the gas-phase protolysis HfI4 + HBr → HfBrI3 + HI
functional: ωB97X-D3(BJ)
Δ_rS(298 K, 1 bar): 13.9 J/(mol K)
ΔZPE_rxn: -1.4 kJ/mol

homogeneous gas-phase protolytic reaction between RhH(CO)4 and HBr producing RhBr(CO)4 and H2
functional: ωB97X-D3(BJ)
Δ_rS(298 K, 1 bar): -24.3 J/(mol K)
ΔZPE_rxn: -8.6 kJ/mol

gas-phase protolysis SiH(N(CH3)2)(OH)2 + H2O → Si(N(CH3)2)(OH)3 + H2
functional: ωB97X-D3(BJ)
Δ_rS(298 K, 1 bar): -35.0 J/(mol K)
ΔZPE_rxn: -13.4 kJ/mol

gas-phase ligand-exchange reaction RuHCl(CO)3 + AlH3 → RuH2(CO)3 + AlH2Cl
functional: ωB97X-D3(BJ)
Δ_rS(298 K, 1 bar): 15.1 J/(mol K)
ΔZPE_rxn: 4.2 kJ/mol

homogeneous gas-phase protolytic reaction between Ru(NH2)2F3 and NH3 producing Ru(NH2)3F2 and HF
functional: ωB97X-D3(BJ)
Δ_rS(298 K, 1 bar): 5.1 J/(mol K)
ΔZPE_rxn: -8.9 kJ/mol

vapor-phase conversion of RhF6 to Rh(CH3CH(CH3)O)F5 by protonolysis with CH3CH(CH3)OH (byproduct HF)
functional: ωB97X-D3(BJ)
remark: spin-contaminated; a ground state's spin is unsure; a species has a lower, rearranged form
Δ_rS(298 K, 1 bar): -7.4 J/(mol K)
ΔZPE_rxn: -11.7 kJ/mol

gas-phase Al(N(CH3)2)3 + O -> Al(CH3NCH2)(N(CH3)2)2 + OH
functional: ωB97X-D3(BJ)
Δ_rS(298 K, 1 bar): 45.1 J/(mol K)
ΔZPE_rxn: -14.5 kJ/mol

gas-phase ligand-exchange reaction Nb(CH3)F4 + Al(CH3)3 → Nb(CH3)2F3 + Al(CH3)2F
functional: ωB97X-D3(BJ)
Δ_rS(298 K, 1 bar): 4.2 J/(mol K)
ΔZPE_rxn: 1.6 kJ/mol

gas-phase ligand-exchange reaction GeH4 + Al(CH3)2Cl → GeH3Cl + AlH(CH3)2
functional: ωB97X-D3(BJ)
Δ_rS(298 K, 1 bar): 14.5 J/(mol K)
ΔZPE_rxn: -1.5 kJ/mol

gas-phase ligand-exchange reaction ReF6 + SiH(CH3)3 → ReHF5 + SiF(CH3)3
functional: ωB97X-D3(BJ)
Δ_rS(298 K, 1 bar): 23.4 J/(mol K)
ΔZPE_rxn: 2.7 kJ/mol

the gas-phase abstraction GaF3 + GeH3 → GaF2 + GeH3F
functional: ωB97X-D3(BJ)
Δ_rS(298 K, 1 bar): 8.9 J/(mol K)
ΔZPE_rxn: 6.5 kJ/mol

the gas-phase protolysis WBr5 + CH3OH → W(CH3O)Br4 + HBr
functional: ωB97X-D3(BJ)
Δ_rS(298 K, 1 bar): -8.9 J/(mol K)
ΔZPE_rxn: -10.3 kJ/mol

vapor-phase conversion of RhCl(PF3)2 to Rh(N(CH3)2)(PF3)2 by protonolysis with HN(CH3)2 (byproduct HCl)
functional: ωB97X-D3(BJ)
Δ_rS(298 K, 1 bar): -27.8 J/(mol K)
ΔZPE_rxn: -14.1 kJ/mol

gas-phase reaction (MeCp)Rh(1,3-chd) + N2H4 → Rh(NH2NH)(1,3-chd) + MeCpH, MeCpH: 1-methylcyclopentadiene, chd: 1,3-cyclohexadiene
functional: ωB97X-D3(BJ)
Δ_rS(298 K, 1 bar): 22.1 J/(mol K)
ΔZPE_rxn: -3.1 kJ/mol

gas-phase oxidative addition RhCp(CO) + PH3 → RhH(PH2)Cp(CO)
functional: ωB97X-D3(BJ)
Δ_rS(298 K, 1 bar): -160.1 J/(mol K)
ΔZPE_rxn: 12.1 kJ/mol

gas-phase ligand exchange Ga(CH3)3 + Si(CH3)3(N(CH3)2) → Ga(N(CH3)2)(CH3)2 + Si(CH3)4
functional: ωB97X-D3(BJ)
Δ_rS(298 K, 1 bar): -28.6 J/(mol K)
ΔZPE_rxn: 3.2 kJ/mol

homogeneous gas-phase protolytic reaction between Ga(OH)2F and H2O producing Ga(OH)3 and HF
functional: ωB97X-D3(BJ)
Δ_rS(298 K, 1 bar): -12.4 J/(mol K)
ΔZPE_rxn: -1.1 kJ/mol

gas-phase reaction Hf(tBu)(OMe)3 → Hf(OMe)3 + tBu
functional: PBE0-D3(BJ)
remark: not checked against measurements
ΔS_rxn at 298 K and 1 bar: 203 J/(mol K)

gas-phase oxidative-addition pathway from Ru(PF3)4 + HCl to RuHCl(PF3)4
functional: ωB97X-D3(BJ)
Δ_rS(298 K, 1 bar): -154.7 J/(mol K)
ΔZPE_rxn: 9.4 kJ/mol

the gas-phase addition Nb((CH3)3CN)(N(CH3)2)3 + BH3 → NbH(BH2NC(CH3)3)(N(CH3)2)3
functional: ωB97X-D3(BJ)
remark: a species has a lower, rearranged form
Δ_rS(298 K, 1 bar): -175.2 J/(mol K)
ΔZPE_rxn: 18.5 kJ/mol

gas-phase ligand-exchange reaction TiHF3 + AlH3 → TiH2F2 + AlH2F
functional: ωB97X-D3(BJ)
Δ_rS(298 K, 1 bar): 16.9 J/(mol K)
ΔZPE_rxn: 0.5 kJ/mol

gas-phase abstraction Al(CH3CH(CH3)O)(CH3)2 + O → Al(CH3CH(CH3)O)(CH2)(CH3) + OH
functional: ωB97X-D3(BJ)
Δ_rS(298 K, 1 bar): 19.5 J/(mol K)
ΔZPE_rxn: -11.0 kJ/mol

gas-phase ligand exchange Al(CH3CH(CH3)O)(CH3)2 + In(CH3)3 → Al(CH3)3 + In(CH3CH(CH3)O)(CH3)2
functional: ωB97X-D3(BJ)
Δ_rS(298 K, 1 bar): -18.8 J/(mol K)
ΔZPE_rxn: -1.2 kJ/mol

gas-phase abstraction Rh(MeCp)(chd) + NH2 → Rh(cyclo[CH2CHCHCHCHCH])(MeCp) + NH3, chd: 1,3-cyclohexadiene
functional: ωB97X-D3(BJ)
Δ_rS(298 K, 1 bar): 12.4 J/(mol K)
ΔZPE_rxn: 4.4 kJ/mol

gas-phase protolysis Sc(MeCp)3 + HCOOH → Sc(HCOO)(MeCp)2 + MeCpH, MeCpH: 1-methylcyclopentadiene
functional: ωB97X-D3(BJ)
Δ_rS(298 K, 1 bar): 10.7 J/(mol K)
ΔZPE_rxn: -1.1 kJ/mol

gas-phase reaction of Ir(acac)(CO)2 with BCl3 to give IrCl(CO)2 and BCl2OC(CH3)(CHC(CH3)(O)) by ligand exchange, acac: acetylacetonate
functional: ωB97X-D3(BJ)
Δ_rS(298 K, 1 bar): 19.6 J/(mol K)

Rh(Me-amd)(CO)2 + F → Rh(CH3NC(CH2)NCH3)(CO)2 + HF in the gas phase, Me-amd: N,N'-dimethylacetamidinate
functional: ωB97X-D3(BJ)
Δ_rS(298 K, 1 bar): 13.1 J/(mol K)
ΔZPE_rxn: -11.3 kJ/mol

the gas-phase reaction HfCp2Cl2 + SiH3NHSiH3 → Hf(N(SiH3)2)Cp2Cl + HCl, second reactant: a molecular model of an imide bridge; surface modeled: silicon nitride
functional: ωB97X-D3(BJ)
Δ_rS(298 K, 1 bar): -43.8 J/(mol K)

gas-phase reaction Hf(OMe)3(OEt) → Hf(OMe)3 + OEt
functional: PBE0-D3(BJ)
remark: not checked against measurements
ΔS_rxn at 298 K and 1 bar: 187 J/(mol K)

gas-phase oxidative addition Ru(CH3)Cp(CO) + CH3CH2I → Ru(C2H5)(CH3)CpI(CO)
functional: ωB97X-D3(BJ)
Δ_rS(298 K, 1 bar): -206.2 J/(mol K)
ΔZPE_rxn: 14.0 kJ/mol

homogeneous gas-phase protolytic reaction between TiHBr3 and H2 producing TiH2Br2 and HBr
functional: ωB97X-D3(BJ)
Δ_rS(298 K, 1 bar): 33.6 J/(mol K)
ΔZPE_rxn: 1.6 kJ/mol

gas-phase addition MoO2(acac)2 + SiH2Cl2 → MoO(SiH2ClO)(acac)2Cl, acac: acetylacetonate
functional: ωB97X-D3(BJ) (ωB97X-V for some structures)
Δ_rS(298 K, 1 bar): -174.1 J/(mol K)
ΔZPE_rxn: 1.3 kJ/mol